Simulation summary

compound & space group & case & measured & functional & remark & result \\
\hline
low kalsilite (AlKSiO$_{4}$) & - & - & formation enthalpy -2131.4 kJ/mol (kalsilite, 298.15 K) & r2SCAN & - & heat of formation -3.07 eV per atom \\
ST12 Ge & - & +0.75% [110] uniaxial strain & - & PBE & - & calculated electronic band gap 0.24 eV \\
PbSn$_{3}$Ge$_{4}$Si$_{4}$ & Cm & -0.5% [010] uniaxial strain & - & revTPSS & - & DOS within ~0.4 eV of E$_{F}$ 0.065 states/eV per atom \\
CuAuCs$_{6}$O$_{2}$ & P-6m2 & biaxially strained by +0.5% in the (0001) plane & - & PBEsol & doubtful & c 6.952 angstrom; perpendicular strain ε$_{⊥}$ along the (0001) normal -0.170 % \\
AlMg$_{10}$As & Amm2 & - & - & PBEsol & - & DOS within ~0.4 eV of E$_{F}$ 0.391 states/eV per atom \\
ordered Ta$_{0.125}$Nb$_{0.875}$N & Fmm2 & ε = -3% along [001], all other strain components zero & - & PBEsol & doubtful: the average over energy may be far from the value at the Fermi level itself, and can even change the other way & DOS within ~0.4 eV of E$_{F}$ 0.111 states/eV per atom \\
SnGeSeTe & - & sheet & - & WC & doubtful: it includes the strain energy of another functional's geometry & heat of formation -0.17 eV per atom \\
TaLi$_{2}$SbO$_{6}$ & P4/m & - & - & PBE & without LO-TO splitting & highest-frequency Γ mode without LO–TO splitting 838 1/cm \\
ordered CdSe$_{0.5}$Te$_{0.5}$ & P3m1 & - & - & PBE & without LO-TO splitting & highest-frequency Γ mode without LO–TO splitting 163 1/cm \\
V$_{3}$NbTa$_{2}$N$_{6}$ & P-6 & biaxially strained by +2% in the (0001) plane & - & PBEsol & - & energy relative to the unstrained structure 16.84 meV atom⁻¹; average in-plane stress (tensile positive) 12.98 GPa \\
Si2CGe & R3m & -0.5% biaxial strain in the (0001) plane & - & LDA & - & cell volume per atom 14.4 A^3/atom \\
Li$_{2}$CS$_{3}$ & C2/m & - & - & PBE+D4 & - & direction-averaged hole mass m$_{h}$ (harmonic mean) 0.992 mₑ \\
InB$_{2}$AlP$_{4}$ & Amm2 & -1% [001] uniaxial strain & - & HSE06@PBE & - & calculated direct band gap 1.062 eV \\
monoclinic AlGaO$_{3}$ & C2/m & biaxially strained by -3% in the (001) plane & - & AM05 & - & electron effective mass 0.32 mₑ \\
ordered Ge$_{0.125}$Si$_{0.875}$C & P3m1 & - & - & PET-OMAD-S (machine-learned potential) & - & cell volume per atom 10.5 A^3/atom \\
TiSi & Cmmm & biaxially strained by +1.5% in the (001) plane & - & PBE & - & lowest zone-center optical phonon frequency (negative if imaginary) 123.8 1/cm \\